CH3OH adsorbed on Mo(110) precovered with 3.6 PF3 per nm², 1.12 nm² cell
functional: RPBE//rev-vdW-DF2
remark: the same calculation in rev-vdW-DF2 missed its lab check on clean surfaces
chemisorption or physisorption energy (negative if bound): -0.43 eV
change in adsorption energy relative to the clean surface (positive = weaker binding): -0.16 eV

C2H2 adsorbed on Si(111), with one H on each top Si atom, coverage 0.87 per nm², intact
functional: ωB97M-V//r2SCAN+rVV10
remark: not checked against measurements
E_slab+ads − E_slab − E_ads,free: -0.13 eV

CH3 adsorbed on Ru(10-15) precovered with 0.6 cymene per nm², 1.69 nm² cell, cymene: p-cymene
functional: optB88-vdW//rev-vdW-DF2
remark: the same calculation in rev-vdW-DF2 missed its lab check on clean surfaces; the search may have missed a lower arrangement of the layer
chemisorption or physisorption energy (negative if bound): -2.53 eV

aniline adsorbed on Ge(100)-(2×1), with one SH and one H on each dimer, and every SH on the same side of the row, associative (non-dissociative) adsorption at 0.78 nm⁻²
functional: rev-vdW-DF2//r2SCAN+rVV10
remark: not checked against measurements
E_slab+ads − E_slab − E_ads,free: -0.60 eV

OH adsorbed on GaN(0001), with H on three in four of the top Ga atoms, coverage 0.95 per nm², intact
functional: r2SCAN+rVV10
remark: not checked against measurements; a self-trapped state could be lower; the gap nearly closes, so it's sensitive to the cell and method; the slab has an unscreened polarization field; at best metastable, as a reacted form is lower in r2SCAN+rVV10; a bond of the surface opens
E_slab+ads − E_slab − E_ads,free: -1.95 eV

NO/β-Si3N4(0001) adsorption system, bare surface, associative (non-dissociative) adsorption at 0.67 nm⁻²
functional: r2SCAN+rVV10
remark: not checked against measurements; the surface is metastable, as it has a lower form
E_slab+ads − E_slab − E_ads,free: -2.19 eV

OH adsorbed on hydroxylated MgO(111), with 13.1 bridging OH per nm², coverage 1.09 per nm², intact
functional: RPBE-D3//r2SCAN+rVV10
remark: not checked against measurements; the gap nearly closes, so it's sensitive to the cell and method
E_slab+ads − E_slab − E_ads,free: -0.96 eV

SiH2Cl2 adsorbed on a bare ZrN(100) slab, associative (non-dissociative) adsorption at 0.73 nm⁻²
functional: r2SCAN+rVV10
remark: this method missed its lab check; at best metastable, as a reacted form is lower in r2SCAN+rVV10
E_slab+ads − E_slab − E_ads,free: -2.44 eV

SiH3Cl on Si-terminated Mo3Si(110) with 3.7 preadsorbed PF3 per nm², in-plane cell area 1.35 nm²
functional: rev-vdW-DF2
remark: this method missed its lab check on clean surfaces; the layer rearranges into a higher form than its reference, and a lower one may exist
chemisorption or physisorption energy (negative if bound): -0.90 eV
change in adsorption energy relative to the clean surface (positive = weaker binding): 0.68 eV

Co(CO)4 on CoSi2(111) with Si termination and an Co precoverage of 5.4 per nm², in-plane cell area 1.12 nm²
functional: rev-vdW-DF2
remark: this method missed its lab check on clean surfaces; an adsorbed state may be short-lived; it may split as it lands
chemisorption or physisorption energy (negative if bound): -3.34 eV
change in adsorption energy relative to the clean surface (positive = weaker binding): -1.45 eV

GaMe3 adsorbed on bare diamond(100), with symmetric dimers (2×1), coverage 0.99 per nm², intact
functional: ωB97M-V//r2SCAN+rVV10
remark: the same calculation in r2SCAN+rVV10 missed its lab check; partly dissociated, with a bond stretched by over 18%; at best metastable, as a reacted form is lower in r2SCAN+rVV10
E_slab+ads − E_slab − E_ads,free: -3.28 eV

H2 adsorbed on Ir(211) precovered with 2.2 (MeCp) per nm², 1.82 nm² cell
functional: rev-vdW-DF2
remark: this method missed its lab check on clean surfaces; it may split as it lands
chemisorption or physisorption energy (negative if bound): -0.12 eV

RhF6 adsorbed on Rh(111) precovered with 9.9 O per nm², 1.01 nm² cell
functional: rev-vdW-DF2
remark: this method missed its lab check on clean surfaces; the layer rearranges into a higher form than its reference, and a lower one may exist; the search may have missed a lower arrangement of the layer
chemisorption or physisorption energy (negative if bound): -2.42 eV
change in adsorption energy relative to the clean surface (positive = weaker binding): 1.66 eV

RhCl3 adsorbed on Si-terminated MnP-type RhSi(011) (axes b < a < c) precovered with 15.2 H per nm², 1.58 nm² cell
functional: r2SCAN+rVV10//rev-vdW-DF2
remark: the same calculation in rev-vdW-DF2 missed its lab check on clean surfaces; an adsorbed state may be short-lived
chemisorption or physisorption energy (negative if bound): -3.73 eV

atomic I adsorbed on Ni/Si-terminated NiSi(111) precovered with 5.2 I per nm², 1.16 nm² cell
functional: r2SCAN+rVV10//rev-vdW-DF2
remark: the same calculation in rev-vdW-DF2 missed its lab check on clean surfaces; the layer rearranges into a higher form than its reference, and a lower one may exist
chemisorption or physisorption energy (negative if bound): -1.86 eV
change in adsorption energy relative to the clean surface (positive = weaker binding): 1.05 eV

SiHCl3 on Si-terminated NbSi2(10-12) with 3.9 preadsorbed N(CH3)2 per nm², in-plane cell area 1.53 nm²
functional: RPBE//rev-vdW-DF2
remark: the same calculation in rev-vdW-DF2 missed its lab check on clean surfaces
chemisorption or physisorption energy (negative if bound): 0.25 eV

OH on clean sphalerite-structure ZnS(110), associative (non-dissociative) adsorption at 0.82 nm⁻²
functional: RPBE-D3//r2SCAN+rVV10
remark: the same calculation in r2SCAN+rVV10 missed its lab check; the gap nearly closes, so it's sensitive to the cell and method
E_slab+ads − E_slab − E_ads,free: -1.20 eV

HfCp(NMe2)3 adsorbed on hydroxylated monoclinic ZrO2(-111), with 4.5 bridging OH per nm², coverage 0.75 per nm², intact
functional: HSE06-D3//r2SCAN+rVV10
remark: not checked against measurements; partly dissociated, with a bond stretched by over 18%; at best metastable, as a reacted form is lower in r2SCAN+rVV10; a bond of the surface opens
E_slab+ads − E_slab − E_ads,free: -2.18 eV

SiMe3(NMe2) adsorbed on bare tetragonal SrTiO3(001), SrO-ended, associative (non-dissociative) adsorption at 0.83 nm⁻²
functional: HSE06-D3//r2SCAN+rVV10
remark: not checked against measurements; the real surface's reconstruction is left out
E_slab+ads − E_slab − E_ads,free: -1.33 eV

CH3NH2 adsorbed on Pt(111)
functional: RPBE//rev-vdW-DF2
remark: the same calculation in rev-vdW-DF2 missed its lab check
chemisorption or physisorption energy (negative if bound): -0.65 eV
formation energy w.r.t. CH4(g) + NH3(g) + H2(g): 0.51 eV

CoCp(CO)2 adsorbed on bare GaAs(110), associative (non-dissociative) adsorption at 0.74 nm⁻²
functional: ωB97M-V//r2SCAN+rVV10
remark: the same calculation in r2SCAN+rVV10 missed its lab check
E_slab+ads − E_slab − E_ads,free: -0.79 eV

CH2CCHNCH2 adsorbed on Al/Cu-terminated θ-CuAl2(101)
functional: optB88-vdW//rev-vdW-DF2
remark: the same calculation in rev-vdW-DF2 missed its lab check
chemisorption or physisorption energy (negative if bound): -2.75 eV
formation energy w.r.t. CH4(g) + NH3(g) + H2(g): 4.68 eV

SiMe3Cl adsorbed on α-quartz SiO2(0001) with 9.7 F per nm², associative (non-dissociative) adsorption at 0.70 nm⁻²
functional: ωB97M-V//r2SCAN+rVV10
remark: not checked against measurements
E_slab+ads − E_slab − E_ads,free: -0.33 eV

CH3 on NiSi2(111) with Si termination and an Ni precoverage of 15.6 per nm², in-plane cell area 1.15 nm²
functional: r2SCAN+rVV10//rev-vdW-DF2
remark: the same calculation in rev-vdW-DF2 missed its lab check on clean surfaces
chemisorption or physisorption energy (negative if bound): -1.75 eV
change in adsorption energy relative to the clean surface (positive = weaker binding): 0.95 eV